Simulation summary

r2SCAN meta-GGA predicts that monoclinic In5Cu2Zr4 (P2/m) has a dNN(Cu–Cu) of 2.56 Å, a closest Zr–Cu contact distance of 2.75 Å, a closest Cu–In contact distance of 2.80 Å and a dNN(In–In) of 2.94 Å.

r2SCAN meta-GGA gives orthorhombic Ag2K2SiS4 (Fddd) a closest Si–S contact distance of 2.15 Å, a closest Ag–S contact distance of 2.41 Å and a closest K–S contact distance of 3.22 Å.

r2SCAN+rVV10 predicts that cubic BiRhBa3 (Pm-3m) has a closest Ba–Rh contact distance of 2.89 Å and a closest Ba–Bi contact distance of 4.08 Å.

r2SCAN meta-GGA gives monoclinic Ga3RhCa3 (C2/m) a closest Rh–Ga contact distance of 2.49 Å, a dNN(Ga–Ga) of 2.57 Å, a closest Ca–Ga contact distance of 3.05 Å and a closest Ca–Rh contact distance of 3.12 Å.

r2SCAN meta-GGA predicts that tetragonal Zn2PdMg5 (I4/mcm) has a dNN(Zn–Zn) of 2.47 Å, a closest Mg–Zn contact distance of 2.74 Å and a closest Mg–Pd contact distance of 2.84 Å.

r2SCAN meta-GGA predicts that BiCu2AlS4 (I-42m) has a closest Al–S contact distance of 2.26 Å, a closest Cu–S contact distance of 2.33 Å and a closest Bi–S contact distance of 2.71 Å.

r2SCAN meta-GGA gives tetragonal AlZn4Au3Ba2 (P-4m2) a closest Au–Zn contact distance of 2.65 Å, a closest Zn–Al contact distance of 2.65 Å and a closest Ba–Au contact distance of 3.47 Å.

r2SCAN+rVV10 predicts that hexagonal PtBaSb (P-6m2) has a closest Pt–Sb contact distance of 2.63 Å and a closest Ba–Pt contact distance of 3.59 Å.

r2SCAN meta-GGA predicts that hexagonal Fe17Y2N3 (P6_3/mmc) has a closest Fe–N contact distance of 1.88 Å, a dNN(Fe–Fe) of 2.39 Å and a closest Y–N contact distance of 2.45 Å.

r2SCAN meta-GGA predicts that Zr3RhAu2Zn3 (P-62m) has a closest Rh–Zn contact distance of 2.68 Å, a closest Au–Zn contact distance of 2.70 Å and a closest Zr–Rh contact distance of 2.75 Å.

r2SCAN+U predicts that rhombohedral Pu3AgK2O12 (R-3m) has a closest Pu–O contact distance of 1.78 Å, a closest K–O contact distance of 2.68 Å and a closest Ag–O contact distance of 2.86 Å.

r2SCAN meta-GGA gives monoclinic Fe2HfP2 (P2_1/m) a closest Fe–P contact distance of 2.08 Å and a closest Hf–P contact distance of 2.63 Å.

r2SCAN meta-GGA gives monoclinic MgSc5 (Cm) a dNN(Sc–Sc) of 3.19 Å and a closest Sc–Mg contact distance of 3.22 Å.

r2SCAN meta-GGA gives cubic PdYbSb (F-43m) a closest Pd–Sb contact distance of 2.84 Å and a closest Yb–Pd contact distance of 2.84 Å.

r2SCAN meta-GGA predicts that tetragonal BiRhMg2 (P4/mmm) has a closest Mg–Rh contact distance of 2.69 Å and a dNN(Bi–Bi) of 3.23 Å.

r2SCAN+rVV10 predicts that C13H14N2O2 (P-1) has a closest H–N contact distance of 1.02 Å, a closest C–H contact distance of 1.07 Å, a closest C–O contact distance of 1.22 Å and a closest C–N contact distance of 1.34 Å.